r2SCAN meta-GGA gives RbNiO2 [I-42d] a bulk modulus of 66 GPa.